Computed values

## w-BN (P63mc), +1.5% biaxial strain in the (0001) plane, other dimensions held
GW (G0W0@PBE) results
calculated band gap: 6.87 eV
measured: unstrained BN (hexagonal (α-BN), P63/mmc): band gap = 6.0 eV (approximate)